Calculated properties

With r2SCAN+rVV10, we obtain for glassy Si0.34N0.32H0.34 (density 2.326 g/cm³) (remark: a learned potential made the glass) a Young's modulus of 114.293 GPa, a mean bond length ⟨d⟩ of 1.758 Å, a formation energy per atom (E_form) of -0.607 eV per atom and a P of 2.841 GPa.

With r2SCAN+rVV10, we obtain for amorphous Si92O8 at 2.261 g/cm³ (remark: a learned potential made the glass) a Young's modulus of 111.550 GPa, a mean bond length ⟨d⟩ of 2.312 Å, a formation energy per atom (E_form) of -0.076 eV per atom and a P of -1.095 GPa.

With r2SCAN+rVV10, we obtain for glassy B0.23C0.63H0.14 (density 1.916 g/cm³) (remark: a learned potential made the glass) a Young's modulus of 180.570 GPa, an average CN of 3.399, a mean bond length ⟨d⟩ of 1.526 Å, a formation energy per atom (E_form) of 0.354 eV per atom and a P of 0.779 GPa.

Calculations on glassy Si0.6C0.4 (density 2.569 g/cm³) with r2SCAN+rVV10 (remark: a learned potential made the glass) yield a Young's modulus of 202.646 GPa, a mean bond length ⟨d⟩ of 2.022 Å, a formation energy per atom (E_form) of 0.231 eV per atom and a P of -8.103 GPa.

With r2SCAN+rVV10, we obtain for glassy C0.93H0.07 (density 2.508 g/cm³) (remark: a learned potential made the glass) a Young's modulus of 373.637 GPa, an average CN of 3.277, a mean bond length ⟨d⟩ of 1.476 Å, a formation energy per atom (E_form) of 0.552 eV per atom and a P of 1.665 GPa.

Calculations on glassy Si0.67H0.33 (density 1.901 g/cm³) with r2SCAN+rVV10 (remark: a learned potential made the glass) yield a Young's modulus of 62.724 GPa, an average CN of 3.988, a mean bond length ⟨d⟩ of 2.351 Å, a formation energy per atom (E_form) of 0.196 eV per atom and a P of 0.526 GPa.

With r2SCAN+rVV10, we obtain for amorphous C42B30N22H6 at 3.094 g/cm³ (remark: a learned potential made the glass) a Young's modulus of 579.435 GPa, an average CN of 3.815, a mean bond length ⟨d⟩ of 1.539 Å, a formation energy per atom (E_form) of 0.026 eV per atom and a P of 23.789 GPa.

Calculations on glassy N23Si77 (density 2.655 g/cm³) with r2SCAN+rVV10 (remark: a learned potential made the glass) yield a Young's modulus of 149.398 GPa, an average CN of 3.797, a mean bond length ⟨d⟩ of 2.132 Å, a formation energy per atom (E_form) of -0.197 eV per atom and a P of 2.236 GPa.

Calculations on glassy B0.68H0.32 (density 1.469 g/cm³) with r2SCAN+rVV10 (remark: a learned potential made the glass) yield a Young's modulus of 80.682 GPa, an average CN of 6.046, a mean bond length ⟨d⟩ of 1.786 Å, a formation energy per atom (E_form) of 0.080 eV per atom and a P of -0.450 GPa.

Calculations on glassy B0.1C0.76H0.14 (density 1.926 g/cm³) with r2SCAN+rVV10 (remark: a learned potential made the glass) yield a Young's modulus of 181.398 GPa, an average CN of 3.147, a mean bond length ⟨d⟩ of 1.465 Å, a formation energy per atom (E_form) of 0.359 eV per atom and a P of 0.537 GPa.

With r2SCAN+rVV10, we obtain for glassy Si0.61H0.39 (density 1.882 g/cm³) (remark: a learned potential made the glass) a Young's modulus of 60.047 GPa, an average CN of 3.980, a mean bond length ⟨d⟩ of 2.347 Å, a formation energy per atom (E_form) of 0.189 eV per atom and a P of 0.766 GPa.

With r2SCAN+rVV10, we obtain for glassy Si0.57C0.37H0.06 (density 2.329 g/cm³) (remark: a learned potential made the glass) a Young's modulus of 160.471 GPa, a mean bond length ⟨d⟩ of 2.022 Å, a formation energy per atom (E_form) of 0.250 eV per atom and a P of -7.096 GPa.